First-principles data

Crystal & Symmetry & System & Functional & Remark & Result \\
\hline
HfPd & Cmcm & - & HSE12s & - & DOS near E$_F$ (about ±0.4 eV) 0.511 states/eV per atom \\
Au7Al5 & C2/m & Ag substituting for Au (next to 4 Al and 9 Au), 1 in 21 & r2SCAN & - & DOS near E$_F$ (about ±0.4 eV) 0.257 states/eV per atom \\
C16 Al$_2$Cu & - & Ni incorporated on the Al sublattice ($\mathrm{Ni_{Al}}$), Ni doping level: 3.12% & PBEsol & - & DOS near E$_F$ (about ±0.4 eV) 0.353 states/eV per atom \\
Ti9NbZn2 & P4/mmm & Hf substituting for Ti (site 2 of 4), 1 in 18 & SG4 & - & DOS near E$_F$ (about ±0.4 eV) 1.330 states/eV per atom \\
Ge$_3$Si$_3$Sn$_4$ & Cm & Pb incorporated on the Ge sublattice ($\mathrm{Pb_{Ge}}$) (site 1 of 3), substitution level 1/9 & HISS & doubtful: the average over energy may be far from the value at the Fermi level itself, and can even change the other way & DOS near E$_F$ (about ±0.4 eV) 0.072 states/eV per atom \\
Ag$_2$CuSe$_4$Sn & I-4 & - & r2SCAN & - & DOS near E$_F$ (about ±0.4 eV) 0.545 states/eV per atom \\
AgAuCaY & F-43m & - & MS-PBEl & - & DOS near E$_F$ (about ±0.4 eV) 0.640 states/eV per atom \\
PtPd2Al & Fmmm & Sn substituting for Al, 1 in 8 & r2SCAN+rVV10 & - & DOS near E$_F$ (about ±0.4 eV) 0.528 states/eV per atom \\
Pt$_3$Ti$_5$ & Cmmm & Zn incorporated on the Pt sublattice ($\mathrm{Zn_{Pt}}$) (next to 4 Pt and 8 Ti), substitution level 1/12 & PBEsol & - & DOS near E$_F$ (about ±0.4 eV) 1.223 states/eV per atom \\
K2TaBr4I2 & I4/mmm & - & TM & - & DOS near E$_F$ (about ±0.4 eV) 0.682 states/eV per atom \\
Cu$_3$TaZn$_2$ & P4/mmm & - & HSE06 & - & DOS near E$_F$ (about ±0.4 eV) 0.323 states/eV per atom \\
IrO$_4$Ru & I4$_1$md & - & HISS & - & DOS near E$_F$ (about ±0.4 eV) 0.304 states/eV per atom \\
CuTi2Sb3 & P-4m2 & As substituting for Sb (5-fold site), 1 in 12 & r2SCAN & - & DOS near E$_F$ (about ±0.4 eV) 0.650 states/eV per atom \\
Y3Ni2Ag3 & P-62m & - & WC & - & DOS near E$_F$ (about ±0.4 eV) 0.642 states/eV per atom \\
hexagonal Fe$_3$Sn & - & Mg incorporated on the Fe sublattice ($\mathrm{Mg_{Fe}}$), substitution level 1/18 & GAM & - & DOS near E$_F$ (about ±0.4 eV) 0.759 states/eV per atom; spin polarization around the Fermi energy -58.29 %; total spin moment per cell 45.83 μB; max. atomic spin moment m$_s$ 2.778 μB \\
CoNi$_4$Si$_{10}$ & I4/m & - & OFR2 & - & DOS near E$_F$ (about ±0.4 eV) 0.217 states/eV per atom \\
Co$_8$Nb$_2$TaW & P3m1 & vanadium incorporated on the Nb sublattice (next to 12 Co, 1 Nb and 3 W), substitution level 1/6 & BEEF-vdW & - & DOS near E$_F$ (about ±0.4 eV) 1.526 states/eV per atom \\
Rh$_4$TiZr$_3$ & P4/mmm & Na incorporated on the Zr sublattice ($\mathrm{Na_{Zr}}$) (12-fold site), substitution level 1/12 & r2SCAN & - & DOS near E$_F$ (about ±0.4 eV) 0.875 states/eV per atom \\
Co$_3$Si & I4/mmm & As incorporated on the Si sublattice ($\mathrm{As_{Si}}$), substitution level 1/8 & r2SCAN & - & DOS near E$_F$ (about ±0.4 eV) 0.987 states/eV per atom; spin polarization around the Fermi energy -61.75 %; total spin moment per cell 27.37 μB; max. atomic spin moment m$_s$ 1.639 μB \\
LaRh2P2 & P3221 & neutral La-on-Rh antisite (site 2 of 2), 30-atom cell & HSE06 & - & DOS near E$_F$ (about ±0.4 eV) 0.375 states/eV per atom \\
aluminum & - & - & MN15-L & - & DOS near E$_F$ (about ±0.4 eV) 0.345 states/eV per atom \\
CoFe$_3$ & I4/mmm & - & vdW-DF2 & - & DOS near E$_F$ (about ±0.4 eV) 0.902 states/eV per atom; spin polarization around the Fermi energy 0.22 %; max. atomic spin moment m$_s$ 2.468 μB \\
Hf$_2$Sn$_2$Ta$_3$W & Pm & - & r2SCAN & - & DOS near E$_F$ (about ±0.4 eV) 0.630 states/eV per atom \\
Ir$_2$Pt$_{19}$Rh$_{15}$ & Cm & middle dopant–dopant configuration & r2SCAN & - & DOS near E$_F$ (about ±0.4 eV) 1.484 states/eV per atom; pair interaction energy E$_{int}$ (negative values indicate attraction) 0.005 eV \\